Calculated properties

r2SCAN+rVV10 run on BeAs₂ (I4₁22) finished: aa component of the lattice thermal conductivity tensor at 300 K (BTE with r2SCAN force constants) = 9.76 W/m·K, κ_lat,b (300 K, BTE, r2SCAN) = 9.76 W/m·K, lattice thermal conductivity κL in the c direction at 300 K from the phonon BTE with the r2SCAN functional = 11.71 W/m·K, thermal-conductivity-weighted median phonon mean free path at 300 K from r2SCAN BTE calculations = 78.9 nm, r2SCAN-BTE orientationally averaged lattice thermal conductivity at 300 K in the isotopically pure limit = 10.41 W/m·K, fractional four-phonon contribution to the inverse lifetime of heat-carrying phonons at 300 K from Boltzmann transport theory at the r2SCAN level = 5.3 %
r2SCAN+rVV10 run on Al2GeS (I-42d) finished: aa component of the lattice thermal conductivity tensor at 300 K (BTE with r2SCAN force constants) = 17.51 W/m·K, κ_lat,b (300 K, BTE, r2SCAN) = 17.51 W/m·K, lattice thermal conductivity κL in the c direction at 300 K from the phonon BTE with the r2SCAN functional = 17.98 W/m·K, thermal-conductivity-weighted median phonon mean free path at 300 K from r2SCAN BTE calculations = 177.7 nm, r2SCAN-BTE orientationally averaged lattice thermal conductivity at 300 K in the isotopically pure limit = 18.42 W/m·K, fractional four-phonon contribution to the inverse lifetime of heat-carrying phonons at 300 K from Boltzmann transport theory at the r2SCAN level = 7.2 %
r2SCAN run on Ca₃ZnO₄ (P6₃mc) finished: aa component of the lattice thermal conductivity tensor at 300 K (BTE with r2SCAN force constants) = 6.93 W/m·K, κ_lat,b (300 K, BTE, r2SCAN) = 6.93 W/m·K, lattice thermal conductivity κL in the c direction at 300 K from the phonon BTE with the r2SCAN functional = 16.23 W/m·K, thermal-conductivity-weighted median phonon mean free path at 300 K from r2SCAN BTE calculations = 64.7 nm, r2SCAN-BTE orientationally averaged lattice thermal conductivity at 300 K in the isotopically pure limit = 10.16 W/m·K, four-phonon contribution to the total scattering rate of heat-carrying phonons at 300 K (r2SCAN) = 5.99 %
r2SCAN+rVV10 run on SrCaSn (Pnma) finished: aa component of the lattice thermal conductivity tensor at 300 K (BTE with r2SCAN force constants) = 1.97 W/m·K, κ_lat,b (300 K, BTE, r2SCAN) = 2.42 W/m·K, lattice thermal conductivity κL in the c direction at 300 K from the phonon BTE with the r2SCAN functional = 2.11 W/m·K, thermal-conductivity-weighted median phonon mean free path at 300 K from r2SCAN BTE calculations = 26.2 nm, r2SCAN-BTE orientationally averaged lattice thermal conductivity at 300 K in the isotopically pure limit = 2.20 W/m·K, fractional four-phonon contribution to the inverse lifetime of heat-carrying phonons at 300 K from Boltzmann transport theory at the r2SCAN level = 11.3 %
r2SCAN run on ecandrewsite (zinc metatitanate) finished: aa component of the lattice thermal conductivity tensor at 300 K (BTE with r2SCAN force constants) = 6.45 W/m·K, κ_lat,b (300 K, BTE, r2SCAN) = 6.45 W/m·K, lattice thermal conductivity κL in the c direction at 300 K from the phonon BTE with the r2SCAN functional = 5.37 W/m·K, thermal-conductivity-weighted median phonon mean free path at 300 K from r2SCAN BTE calculations = 34.0 nm, r2SCAN-BTE orientationally averaged lattice thermal conductivity at 300 K in the isotopically pure limit = 6.14 W/m·K, fractional four-phonon contribution to the inverse lifetime of heat-carrying phonons at 300 K from Boltzmann transport theory at the r2SCAN level = 13.1 %
r2SCAN run on Ag₂ZnIn₂S₅ (Cm) finished: aa component of the lattice thermal conductivity tensor at 300 K (BTE with r2SCAN force constants) = 1.26 W/m·K, κ_lat,b (300 K, BTE, r2SCAN) = 1.94 W/m·K, lattice thermal conductivity κL in the c direction at 300 K from the phonon BTE with the r2SCAN functional = 1.04 W/m·K, thermal-conductivity-weighted median phonon mean free path at 300 K from r2SCAN BTE calculations = 21.1 nm, r2SCAN-BTE orientationally averaged lattice thermal conductivity at 300 K in the isotopically pure limit = 1.43 W/m·K, fractional four-phonon contribution to the inverse lifetime of heat-carrying phonons at 300 K from Boltzmann transport theory at the r2SCAN level = 29.0 %
r2SCAN run on Ca₂La₂MgTi₃O₁₂ (P1) finished: aa component of the lattice thermal conductivity tensor at 300 K (BTE with r2SCAN force constants) = 2.64 W/m·K, κ_lat,b (300 K, BTE, r2SCAN) = 2.44 W/m·K, lattice thermal conductivity κL in the c direction at 300 K from the phonon BTE with the r2SCAN functional = 2.34 W/m·K, thermal-conductivity-weighted median phonon mean free path at 300 K from r2SCAN BTE calculations = 14.0 nm, r2SCAN-BTE orientationally averaged lattice thermal conductivity at 300 K in the isotopically pure limit = 2.48 W/m·K, fractional four-phonon contribution to the inverse lifetime of heat-carrying phonons at 300 K from Boltzmann transport theory at the r2SCAN level = 9.1 %
r2SCAN run on K3LiIrO4 (C2/c) (remark: without scattering by spins) finished: aa component of the lattice thermal conductivity tensor at 300 K (BTE with r2SCAN force constants) = 1.96 W/m·K, κ_lat,b (300 K, BTE, r2SCAN) = 1.05 W/m·K, lattice thermal conductivity κL in the c direction at 300 K from the phonon BTE with the r2SCAN functional = 1.52 W/m·K, r2SCAN-BTE orientationally averaged lattice thermal conductivity at 300 K in the isotopically pure limit = 1.57 W/m·K, largest eigenvalue of κ_lat (r2SCAN, phonon BTE, T = 300 K) = 2.19 W/m·K